Computed values

Calculations on hexagonal Cr₂CuAgO₄ [P6̄m2] with r2SCAN+U yield a first-neighbor distance r(Cu–O) of 1.84 angstrom, a first-neighbor distance r(Cr–O) of 1.99 angstrom and a first-neighbor distance r(Ag–O) of 2.10 angstrom.
Calculations on monoclinic Ni₃PtO₈B₂ [C2/m] with r2SCAN+U yield a first-neighbor distance r(B–O) of 1.34 angstrom, a first-neighbor distance r(Pt–O) of 2.01 angstrom and a first-neighbor distance r(Ni–O) of 2.02 angstrom.
Calculations on cubic Nb₄GaSe₄S₄ [F4̄3m] with DFT (r2SCAN) yield a first-neighbor distance r(Ga–S) of 2.34 angstrom and a first-neighbor distance r(Nb–Se) of 2.52 angstrom.
With DFT (r2SCAN), we obtain for cubic NpPbF₆ [Fm3̄m] a first-neighbor distance r(Np–F) of 2.17 angstrom and a first-neighbor distance r(Pb–F) of 2.45 angstrom.
Calculations on monoclinic CuRhSr [C2/m] with DFT (r2SCAN) yield a Cu–Cu nearest-neighbor distance of 2.45 angstrom, a first-neighbor distance r(Rh–Cu) of 2.48 angstrom and a first-neighbor distance r(Sr–Cu) of 3.10 angstrom.
With DFT (r2SCAN), we obtain for orthorhombic Al₃La₃Si [Imm2] a first-neighbor distance r(Al–Si) of 2.47 angstrom, an Al–Al nearest-neighbor distance of 2.57 angstrom, a first-neighbor distance r(La–Si) of 3.24 angstrom and a first-neighbor distance r(La–Al) of 3.26 angstrom.
Calculations on hexagonal Ag₂Ba₂SbP [P6̄m2] with r2SCAN+rVV10 yield a first-neighbor distance r(Ag–P) of 2.70 angstrom, a first-neighbor distance r(Ag–Sb) of 2.70 angstrom and a first-neighbor distance r(Ba–Ag) of 3.45 angstrom.
With DFT (r2SCAN), we obtain for monoclinic PdMgLi₂O₄ [P2/m] a first-neighbor distance r(Pd–O) of 2.02 angstrom, a first-neighbor distance r(Mg–O) of 2.06 angstrom and a first-neighbor distance r(Li–O) of 2.08 angstrom.
Calculations on triclinic Al₅Ag [P1̄] with DFT (r2SCAN) yield an Al–Al nearest-neighbor distance of 2.79 angstrom and a first-neighbor distance r(Ag–Al) of 2.83 angstrom.
With DFT (r2SCAN), we obtain for monoclinic ScDyO₂Se [P2₁/m] a first-neighbor distance r(Sc–O) of 2.04 angstrom, a first-neighbor distance r(Dy–O) of 2.22 angstrom and a first-neighbor distance r(Sc–Se) of 2.74 angstrom.
With DFT (r2SCAN), we obtain for orthorhombic Ag₅S [Cmmm] an Ag–Ag nearest-neighbor distance of 2.87 angstrom and a first-neighbor distance r(Ag–S) of 2.88 angstrom.
Calculations on monoclinic Bi₃Ba₆As [P2₁/c] with r2SCAN+rVV10 yield a first-neighbor distance r(Ba–As) of 3.20 angstrom and a first-neighbor distance r(Ba–Bi) of 3.41 angstrom.
Calculations on TiV3Mn4 [Pmmm] with DFT (r2SCAN) yield a first-neighbor distance r(V–Mn) of 2.54 angstrom and a first-neighbor distance r(Ti–Mn) of 2.57 angstrom.
With DFT (r2SCAN), we obtain for rhombohedral NiLaSi₂ [R3̄m] a first-neighbor distance r(Ni–Si) of 2.35 angstrom and a first-neighbor distance r(La–Si) of 3.09 angstrom.
With DFT (r2SCAN), we obtain for tetragonal InNi₁₂Sb₃ [P4/mmm] a first-neighbor distance r(Ni–Sb) of 2.56 angstrom, a Ni–Ni nearest-neighbor distance of 2.58 angstrom and a first-neighbor distance r(Ni–In) of 2.61 angstrom.
Calculations on tetragonal Co₃TaTi₂ [P4/mmm] with DFT (r2SCAN) yield a first-neighbor distance r(Ti–Co) of 2.59 angstrom and a first-neighbor distance r(Ta–Co) of 2.65 angstrom.
Calculations on trigonal NpSrRbCl₆ [P3̄1c] with r2SCAN+U yield a first-neighbor distance r(Np–Cl) of 2.77 angstrom, a first-neighbor distance r(Sr–Cl) of 2.90 angstrom and a first-neighbor distance r(Rb–Cl) of 3.32 angstrom.
Calculations on BiS [Pnma] with r2SCAN+rVV10 yield a first-neighbor distance r(Bi–S) of 2.63 angstrom.
With DFT (r2SCAN), we obtain for orthorhombic AuLa₆Si₂ [Immm] a Si–Si nearest-neighbor distance of 2.38 angstrom, a first-neighbor distance r(La–Si) of 3.06 angstrom and a first-neighbor distance r(La–Au) of 3.19 angstrom.
With DFT (r2SCAN), we obtain for tetragonal Pd₂ZrSr [P4/mmm] a first-neighbor distance r(Zr–Pd) of 2.82 angstrom and a first-neighbor distance r(Sr–Pd) of 3.35 angstrom.
With DFT (r2SCAN), we obtain for monoclinic Zr₃HfSc₄ [C2/m] a first-neighbor distance r(Sc–Hf) of 3.19 angstrom and a first-neighbor distance r(Sc–Zr) of 3.19 angstrom.
Calculations on BaIr2GeP [I4mm] with DFT (r2SCAN) yield a first-neighbor distance r(Ir–P) of 2.32 angstrom, a first-neighbor distance r(Ir–Ge) of 2.48 angstrom and a first-neighbor distance r(Ba–P) of 3.43 angstrom.
With r2SCAN+U, we obtain for orthorhombic FeCe₂O₅ [Pnma] a first-neighbor distance r(Fe–O) of 1.87 angstrom and a first-neighbor distance r(Ce–O) of 2.32 angstrom.
Calculations on monoclinic Ir₂Sr₃O₇ [P2/c] with DFT (r2SCAN) yield a first-neighbor distance r(Ir–O) of 1.99 angstrom and a first-neighbor distance r(Sr–O) of 2.40 angstrom.